Calculated properties

Pt₂Ag₃Au₃ in Immm
functional: r²SCAN
optical reflectivity R at 450 nm: 57 %
optical reflectivity R at 550 nm: 60 %
optical reflectivity R at 633 nm: 67 %
optical reflectivity R at 650 nm: 69 %

V₆O₇F₅ in P1
functional: r2SCAN+U
electron band mass: 6.20 mₑ